First-principles data

hexagonal bismuth niobium selenide (BiNbSe₂) (P6̄m2, hexagonal) / r2SCAN+rVV10, for the best-conducting or the mean polarisation / energy of the lowest plasmon for the best-conducting or the mean polarisation 19.43 eV